Calculated properties

crystal  space group  theory  result
RbAuS<sub>3</sub>  #15  r2SCAN+rVV10  formation energy from the elements -0.53 eV/atom
RbXeF<sub>7</sub>  #8  DFT (r2SCAN)  formation energy from the elements -1.27 eV/atom
TlCrVCl<sub>6</sub>  #12  r2SCAN+U  formation energy with respect to competing phases 36 meV atom⁻¹
BaRhF<sub>7</sub>  #2  DFT (r2SCAN)  formation energy from the elements -2.49 eV/atom
Ca<sub>2</sub>Pd<sub>3</sub>Be  #166  DFT (r2SCAN)  net spin moment 0.00 μ_B/atom
NaCd<sub>3</sub>SeI<sub>5</sub>  #8  hybrid DFT (HSE06)  calculated minimum direct band gap 2.53 eV; mass per unit volume 4.10 g/cm³; formation energy with respect to competing phases 33 meV atom⁻¹
KH<sub>4</sub>F<sub>5</sub>  #20  hybrid DFT (HSE06)  calculated minimum direct band gap 9.92 eV
NaAuSn  #62  DFT (PBE)  formation energy from the elements -0.37 eV/atom
MnNiPt  #62  DFT (PBE)  max. atomic moment 3.37 μB; magnetic polarization J 0.00 T; abs((N_↑ − N_↓)/(N_↑ + N_↓)) at E<sub>F</sub> 0.0 %; energy advantage of parallel spin alignment over the best alternative arrangement -215 meV per magnetic atom
Cu3O2(ClO4)2  R-3m  r2SCAN+rVV10  V/N 13.1 Å³ per atom
Na<sub>2</sub>AuAs  #76  DFT (r2SCAN)  mass per unit volume 5.68 g/cm³; formation energy with respect to competing phases 101 meV atom⁻¹; E<sub>coh</sub> 2.60 eV/atom
ThMnAl  #38  DFT (r2SCAN)  net spin moment 0.01 μ_B/atom
LiCuAuSn  #164  DFT (r2SCAN)  shear elastic modulus 36 GPa; tensile modulus 93 GPa
TlAuF4  I4/mcm  r2SCAN+rVV10  mass per unit volume 7.48 g/cm³; formation energy with respect to competing phases 83 meV atom⁻¹; E<sub>coh</sub> 3.17 eV/atom
Rb<sub>2</sub>Tl<sub>8</sub>S<sub>5</sub>  #12  hybrid DFT (HSE06)  calculated minimum direct band gap 1.21 eV
BaCu<sub>2</sub>O<sub>3</sub>  #15  DFT (r2SCAN)  net spin moment 0.00 μ_B/atom